Calculated properties

| Compound | Symmetry | Case | Method | Remark | Result |
|---|---|---|---|---|---|
| zinc-blende GaP | F-43m | Tc on Ga's site, charge -1, spin 1/2, about C3v symmetry, nucleus: Ga with 4 P at 2.34 to 2.37 Å, 3.93 Å from the atom with the most spin, mean of 3 alike | PBEsol on HSE06 geometries | - | Voronoi spin population of the atom 0.036 electrons |
| wurtzite AlN | P63mc | Ag on Al's site, charge 0, spin 1, about C1 symmetry, nucleus: Ag with 4 N at 2.12 to 2.17 Å, part of the defect, 2.17 Å from the atom with the most spin | DD-PBE0 on HSE06 geometries | - | Voronoi spin population of the atom 0.465 electrons |
| hexagonal La2O3 | P-3m1 | Bi on La's site, charge +1, spin 1/2, about C3v symmetry, nucleus: Bi with 4 O at 2.13 to 2.14 Å, part of the defect, 2.13 Å from the atom with the most spin | DD-PBE0 on HSE06 geometries | this charge is never the stable one | Voronoi spin population of the atom 0.192 electrons |
| m-HfO$_{2}$ | - | ($\mathrm{Nb_{Hf}}$–$\mathrm{Si_{Hf}}$) defect complex, charge -1, spin 1, about C1 symmetry, nucleus: Hf with 7 O at 2.05 to 2.27 Å, 3.46 Å from the atom with the most spin | PBEsol on HSE06 geometries | - | Voronoi spin population of the atom 0.013 electrons |
| diamond-cubic Ge | Fd-3m | $\mathrm{Mn_{Ge}}$ defect, at the measured lattice, charge -1, spin 2, about Cs symmetry, nucleus: Ge with 3 Ge at 2.42 to 2.46 Å and 1 Mn at 2.46 Å, 2.46 Å from the atom with the most spin, mean of 2 alike | HSE06 | - | Voronoi spin population of the atom -0.046 electrons; site-projected net spin of s character (PAW sphere) -0.009 electrons; l = 1 component of the spin population in the atom's PAW sphere -0.054 electrons; d-orbital spin population in the atom's PAW sphere 0.007 electrons |
| Si2N2O | Cmc21 | Cr on Si's site, charge +1, spin 1/2, about C1 symmetry, nucleus: Si with 1 O at 1.61 Å and 3 N at 1.71 to 1.76 Å, 3.07 Å from the atom with the most spin | r2SCAN on HSE06 geometries | - | Voronoi spin population of the atom 0.004 electrons |
| diamond cubic Si | - | ($\mathrm{Sn_{Si}}$–$\mathrm{Co_{i}}$) defect complex, charge +1, spin 1, about C2v symmetry, nucleus: Si with 4 Si at 2.35 to 2.39 Å and 1 Co at 2.40 Å, 2.4 Å from the atom with the most spin, mean of 2 alike | DD-PBE0 on HSE06 geometries | - | Voronoi spin population of the atom 0.046 electrons |
| zinc blende GaAs | - | ($\mathrm{N_{As}}$–$\mathrm{Se_{As}}$) defect complex, charge 0, spin 1/2, about Cs symmetry, nucleus: Ga with 1 N at 2.06 Å and 3 As at 2.50 to 2.52 Å, 3.36 Å from the atom with the most spin, mean of 2 alike | r2SCAN on HSE06 geometries | this charge is never the stable one; the cell is far too small for this state | Voronoi spin population of the atom 0.049 electrons |
| 4H-SiC | P63mc | vanadium (V, which isn't a vacancy) on Si's site next to interstitial F, 4H polytype, charge -1, spin 1/2, on the hexagonal site of Si, about Cs symmetry, nucleus: Si with 4 C at 1.85 to 1.90 Å, 3.1 Å from the atom with the most spin, mean of 2 alike | r2SCAN on HSE06 geometries | - | Voronoi spin population of the atom 0.010 electrons |
| ZrSiO4 | I41/amd | F on O's site next to Y on Zr's site, charge +1, spin 1/2, about C1 symmetry, nucleus: Si with 4 O at 1.60 to 1.67 Å, 1.67 Å from the atom with the most spin | HSE06 | - | Voronoi spin population of the atom -0.009 electrons; site-projected net spin of s character (PAW sphere) -0.003 electrons; l = 1 component of the spin population in the atom's PAW sphere -0.007 electrons; d-orbital spin population in the atom's PAW sphere -0.002 electrons |
| wurtzite ZnO | P6$_{3}$mc | ($\mathrm{S_{O}}$–$\mathrm{V_{Zn}}$) defect complex, charge +1, spin 1/2, about C1 symmetry, nucleus: Zn with 4 O at 1.94 to 1.98 Å, 3.57 Å from the atom with the most spin | PBEsol on HSE06 geometries | - | Voronoi spin population of the atom 0.011 electrons |
| ordered Hf$_{0.5}$Zr$_{0.5}$O$_{2}$ | Pc | ($\mathrm{La_{Zr}}$–$\mathrm{Ta_{Hf}}$) defect complex, polar orthorhombic phase, Hf and Zr in alternate (001) planes, charge +1, spin 1/2, about C1 symmetry, nucleus: La with 8 O at 2.29 to 2.88 Å, part of the defect, 2.32 Å from the atom with the most spin | PBEsol on HSE06 geometries | a lower, rearranged state exists | Voronoi spin population of the atom 0.035 electrons |